DFT results

crystal & symmetry & system & functional & electronic DOS in a window of about ±0.4 eV centered on the Fermi energy [states/eV per atom] \\
\hline
NbMoCu$_2$Al$_8$ & P312 & neutral Al-site vacancy (next to 6 Al, 3 Cu and 3 Nb), 36-atom supercell & HSE06 & 0.359 \\